DFT results

Sr3Ca3CuNi4O15 (space group P1) by DFT (r2SCAN) -> surface V_O formation energy 0.45 eV
W2O3(PO4)2 (space group P2_1/c, #14), element: O, u: W 0 by r2SCAN+U with 0 eV on W -> surface V_O formation energy 3.27 eV
Ca2Co3O8 (space group P2/c, #13) by r2SCAN+U -> surface V_O formation energy 0.25 eV
Mg3W2O10 (space group P4_2/mnm, #136), element: O by r2SCAN+U -> surface V_O formation energy 0.05 eV